With r2SCAN on r2SCAN+rVV10 geometries, we obtain for the reaction Si-CH3 + NH3 → Si-NH2 + CH4 of one molecule with one Si-CH3 bond in amorphous SiC:H dielectric whose H atomic fraction is 42% (represented by Si<sub>40</sub>C<sub>44</sub>H<sub>60</sub>) (at one typical 1.88 Å bond of the attacked SiC4 unit, leaving-group C attached to 3 H and 1 Si, its other bonds at 106°, 108° and 120° to this one) (remark: not checked against measurements; the glass is a bond-switching model) an insertion energy of the intact molecule from the gas phase to a site beside the bond in the empty glass of 0.23 eV.
Calculations on the Br interstitial in copper dialuminide (I4/mcm) (most stable site, Br next to 4 Al and 4 Cu, host Al displaced off the lattice sites, Br taken from Br2 gas) with PBEsol on rescaled r2SCAN geometries (remark: not checked against measurements; the small cell strains the interstitial, raising its energy) yield an E<sub>sol</sub> (no ZPE) of 2.32 eV and an E<sub>sol</sub> incl. r2SCAN ZPE of 2.34 eV.
With HSE, we obtain for a Cr atom occupying a Hf lattice site in monoclinic hafnium(IV) oxide (charge -1, spin 3/2, about C1 symmetry, nucleus: Hf with 7 O at 2.04 to 2.27 Å, 3.29 Å from the atom with the most spin) a spin-up minus spin-down electron count in the atom's Voronoi cell of 0.004 electrons and a d-projected spin magnetization within the atom's PAW sphere of 0.003 electrons.
With r2SCAN+rVV10, we obtain for the Si<sub>2</sub>H<sub>6</sub> adsorption complex on clean Cu(111) (non-dissociative adsorption, θ = 1.14 nm⁻²) (remark: partly dissociated, with a bond stretched by over 18%; at best metastable, as a reacted form is lower in r2SCAN+rVV10) a surface preparation energy (distortion to the adsorption geometry) of 0.15 eV, a deformation energy of the adsorbate of 2.36 eV, a ΔE<sub>int</sub> of the deformed adsorbate and slab of -4.00 eV and a nonlocal correlation contribution to the adsorption energy (dispersion) of -0.47 eV.